Neutral V_Cr in Cr4Mo in I4/m (25-atom cell) was studied in DFT-LDA (remark: doubtful: the average over energy may be far from the value at the Fermi level itself, and can even change the other way), where its density of states within about 0.4 eV of the Fermi level equals 0.830 states/eV per atom. RuCoAl in F-43m was studied in r2SCAN meta-GGA, where its density of states within about 0.4 eV of the Fermi level equals 0.615 states/eV per atom, its spin polarisation near the Fermi level equals -35.66 % and its largest spin moment on one atom equals 1.961 μB. Mg3YLu3Co2 in Pm was studied in DFT (PBEsol), where its density of states within about 0.4 eV of the Fermi level equals 0.870 states/eV per atom and its energy of mixing from Mg3Y4Co2 and Mg3Lu4Co2 in the P2/m structure equals 4.674 meV/atom. Within r2SCAN meta-GGA, neutral In_Sc in In2Pd5Sc in I4/mmm (32-atom cell) is found to have a density of states within about 0.4 eV of the Fermi level of 0.319 states/eV per atom. As_Ge in HfGe in Fm-3m (1 in 16) was studied in r²SCAN+SOC, where its density of states within about 0.4 eV of the Fermi level equals 0.231 states/eV per atom. Hf_Zr in Mo4ZrY in F-43m (1 in 4) was studied in r²SCAN+SOC, where its density of states within about 0.4 eV of the Fermi level equals 0.860 states/eV per atom. Within HSE03, neutral V_F (4-fold site) in CdKCs2F6 in C2/m (30-atom cell) is found to have a density of states within about 0.4 eV of the Fermi level of 0.464 states/eV per atom. AlIn6Mg5 in Immm was studied in PBEsol+D3(BJ), where its density of states within about 0.4 eV of the Fermi level equals 0.408 states/eV per atom. Neutral O_i in Al8Ir2Mo in Immm (44-atom cell) was studied in r²SCAN+rVV10, where its density of states within about 0.4 eV of the Fermi level equals 0.229 states/eV per atom. Within HSE06 hybrid DFT, Sc_Cu (site 2 of 2) in enargite-type Cu3SbS4 (1 in 12) is found to have a density of states within about 0.4 eV of the Fermi level of 0.015 states/eV per atom. Within BEEF-vdW, Al6PtRh5 in C2/m is found to have a density of states within about 0.4 eV of the Fermi level of 0.347 states/eV per atom. Within r2SCAN meta-GGA, LaYAu8Ag4 in P4/mmm is found to have a density of states within about 0.4 eV of the Fermi level of 0.440 states/eV per atom and an energy of mixing from LaAu4Ag2 and YAu4Ag2 in the I4/mmm structure of 1.027 meV/atom. orthorhombic NiGe in Pnma was studied in r2SCAN meta-GGA, where its density of states within about 0.4 eV of the Fermi level equals 0.305 states/eV per atom. LaCaBaN2 in P2/m was studied in r²SCAN+D3(BJ), where its density of states within about 0.4 eV of the Fermi level equals 0.254 states/eV per atom and its energy of mixing from Ca2LaN2 and Ba2LaN2 in the R-3m structure equals 10.71 meV/atom. Mn_Rh in RhIrLa2P2O2 in P-4m2 (1 in 4) was studied in HSE06 hybrid DFT, where its density of states within about 0.4 eV of the Fermi level equals 0.175 states/eV per atom. Within DFT (PBEsol), a neutral Al-on-Zn antisite (site 1 of 3) in Sr2Zn4InAl3 in P-4m2 (30-atom cell) is found to have a density of states within about 0.4 eV of the Fermi level of 0.356 states/eV per atom.